DFT results

When InScN<sub>2</sub> in P3m1 is calculated with AM05 (remark: doubtful: it includes the strain energy of another functional's geometry), the energy relative to the P-3m1 order with 50% unlike pairs is 3.476 meV/atom.